Computed values

* HfCo<sub>4</sub>Ag (F-43m, #216), Rh<sub>Co</sub> defect, 1 in 16: HISS DOS near E<sub>F</sub> (about ±0.4 eV) 0.316 states/eV per atom, spin polarization ratio near the Fermi energy -1.07 %, highest spin moment of any atom 2.037 Bohr magnetons
* Ti<sub>6</sub>Ni<sub>2</sub>N (C2/m, #12), (110)-oriented surface, 11.4 Å film: DFT-HSE06 DOS near E<sub>F</sub> (about ±0.2 eV) 0.479 states/eV per atom